DFT results

Formula, Space group, System, Method, Remark, Result
Ag₄ZnIn₂, C2/m, "(100) surface plane, 11.6 Å thick film", DFT (PBEsol), doubtful, density of states within about 0.2 eV of the Fermi energy 0.396 states/eV per atom
MgTi₄N₅, Immm, "(001) surface plane, 7.5 Å thick film", hybrid DFT (HSE06), -, density of states within about 0.2 eV of the Fermi energy 0.392 states/eV per atom
ordered Hf₀.₅Zr₀.₅NbN₂, P3m1, "(11-20) surface plane, 7.6 Å thick film", hybrid DFT (HSE06), -, density of states within about 0.2 eV of the Fermi energy 0.324 states/eV per atom
TiPt2Al, -, "(110) film, about 8 Å thick, with Ga for the outermost Al", HSE12s, -, density of states within about 0.2 eV of the Fermi energy 0.437 states/eV per atom; spin polarization near EF -3.13 %; maximum atom-resolved spin moment 1.222 μB
Pd₄Sn, Fdd2, "(100) surface plane, 4.8 Å thick film", hybrid DFT (HSE06), "doubtful: the cells may differ in a second way, such as a distortion that only some of them made, so their differences needn't come from the stated change", density of states within about 0.2 eV of the Fermi energy 0.446 states/eV per atom
Sr₂Au₂Bi, Cmmm, "(110) surface plane, 9.0 Å thick film", hybrid DFT (HSE06), -, density of states within about 0.2 eV of the Fermi energy 0.280 states/eV per atom
ScRu₂P₂, I4/mmm, "(100) surface plane, 4.0 Å thick film", optB86b-vdW, -, density of states within about 0.2 eV of the Fermi energy 0.853 states/eV per atom
Sc₃As₂S, -, "slab cut parallel to the (10-10) plane, thickness ≈ 10 Å, indexed as {211} in the underlying cubic cell, In substituted for the outermost Sc", DFT (r2SCAN), -, density of states within about 0.2 eV of the Fermi energy 0.170 states/eV per atom
bcc Ta, -, -, vdW-DF2, -, density of states within about 0.2 eV of the Fermi energy 1.382 states/eV per atom; mean carrier speed at the Fermi energy 5.879 10⁵ m/s
CaLa4Te5, I4/mmm, "(001) surface, 16.0 Å film", hybrid DFT (HSE06), -, density of states within about 0.2 eV of the Fermi energy 0.368 states/eV per atom
Ti2GaC, R3m, "(11-20) surface, 7.6 Å film", hybrid DFT (HSE06), -, density of states within about 0.2 eV of the Fermi energy 0.509 states/eV per atom
Zr₄CrZn₃, P4/mmm, -, DFT (r2SCAN), -, density of states within about 0.2 eV of the Fermi energy 0.737 states/eV per atom; modulus of rigidity (Hill average) 42.54 GPa; VRH-averaged elastic modulus E 113.9 GPa; elastic constant C11 173.9 GPa; elastic constant C12 91.04 GPa; elastic constant C13 96.82 GPa
Rh₈Ni, I4/mmm, "(110) surface plane, 11.3 Å thick film", HSE03, -, density of states within about 0.2 eV of the Fermi energy 1.135 states/eV per atom
YFeSi, P4/nmm, "(100) surface plane, 6.0 Å thick film", DFT (PBEsol), -, density of states within about 0.2 eV of the Fermi energy 0.969 states/eV per atom; spin polarization near EF -28.90 %; maximum atom-resolved spin moment 1.358 μB
MgScAu2, Fm-3m, "(110) surface, 9.3 Å film", hybrid DFT (HSE06), -, density of states within about 0.2 eV of the Fermi energy 0.435 states/eV per atom
Ag₄Cu₃, C2/m, "(110) surface plane, 10.9 Å thick film", DFT-LDA, -, density of states within about 0.2 eV of the Fermi energy 0.291 states/eV per atom